We ran r2SCAN on the (102) face of FeB-type PtY [Pnma] and found that its surface energy σ is 1.3 J/m2. We ran r2SCAN on the (110) face of T2-Ta5SiB2 [I4/mcm] and found that its surface energy σ is 3.3 J/m2. When the (021) face of Pd4P (palladium phosphide) [Cmmm] is calculated with r2SCAN, the surface energy σ is 1.4 J/m2. We ran r2SCAN on the (010) face of ordered In0.5Al0.5N [Pna2_1] and found that its surface energy σ is 1.9 J/m2. We ran r2SCAN on the (0001) face of Rb3LuNb2O8 (rubidium lutetium niobium oxide) [P-3m1] (remark: may be polar) and found that its surface energy σ is 0.8 J/m2. When the (11-21) face of Y-Co-Ni-Al compound Y3CoNi2Al3 [P-62m] (spin-restricted) is calculated with PBEsol, the surface energy σ is 1.5 J/m2. When the (11-20) face of AlCuSrSi2S7 [P3_1] is calculated with r2SCAN (remark: perhaps lowered by a distortion), the surface energy σ is 0.5 J/m2. When the (10-12) face of MgZr3N (magnesium zirconium nitride) [P3m1] is calculated with r2SCAN, the surface energy σ is 1.4 J/m2. When the (11-23) surface of palmierite-type Ba3Nb2O8 [R-3m] is calculated with r2SCAN, the surface energy σ is 0.7 J/m2. When the (112) face of Ta2Ga2CuLa2NaO12 [P4_2/n] is calculated with r2SCAN (remark: may be polar), the surface energy σ is 1.2 J/m2. We ran r2SCAN on the (011) face of Pd3P (palladium phosphide) [Pnma] and found that its surface energy σ is 1.3 J/m2. When the (10-10) face of Hf6CoSb2 (hafnium cobalt antimonide) [P-62m] (spin-restricted) is calculated with r2SCAN, the surface energy σ is 1.7 J/m2. We ran r2SCAN+rVV10 on the (111) face of InTe (indium telluride) [Fm-3m] and found that its surface energy σ is 0.4 J/m2. When the (111) surface of Sc6Al2O [Fm-3m] is calculated with r2SCAN, the surface energy σ is 1.2 J/m2. When the (110) face of Zr-Ru compound Zr3Ru [P4/mmm] is calculated with r2SCAN, the surface energy σ is 1.7 J/m2. We ran r2SCAN on the (102) face of Pd-In-Sn compound Pd4InSn [Pmc2_1] and found that its surface energy σ is 1.2 J/m2. When the (310) face of Ti3MoN (titanium molybdenum nitride) [Pm-3m] is calculated with r2SCAN, the surface energy σ is 2.4 J/m2. When the (101) face of Ti3P (titanium phosphide) [I-4] is calculated with r2SCAN, the surface energy σ is 2.2 J/m2. We ran r2SCAN on the (116) face of ErCo2B2 (erbium cobalt boride) [I4/mmm] (spin-restricted) and found that its surface energy σ is 2.4 J/m2. We ran r2SCAN on the (001) surface of Tl2Ge2O7 [Imma] and found that its surface energy σ is 1.0 J/m2. We ran r2SCAN on the (101) face of Hf10NiSnSb4 (hafnium nickel tin antimonide) [I422] (spin-restricted) and found that its surface energy σ is 1.5 J/m2. When the (110) face of SnGa4ZnBeGeP8 [P-42_1m] is calculated with r2SCAN (remark: may be polar), the surface energy σ is 1.1 J/m2. When the (10-1) face of ordered In0.8Ga0.2N [P2_1] is calculated with r2SCAN, the surface energy σ is 1.6 J/m2. We ran r2SCAN on the (401) face of Bi2GeO5 [Cmc2_1] (remark: may be polar) and found that its surface energy σ is 0.9 J/m2.